ThAlBeN₃ (Cmcm, no. 63) by DFT (PBE) => net magnetic moment 0.0 μB/atom
MgMn3Rh4Te4 (P-4m2) by r2SCAN meta-GGA => net magnetic moment 0.0 μB/atom
ThSrCsF₇ (Amm2, no. 38) by HSE06 hybrid DFT => net magnetic moment 0.0 μB/atom
TlScLi (P6̄m2, no. 187) by r2SCAN meta-GGA => net magnetic moment 0.0 μB/atom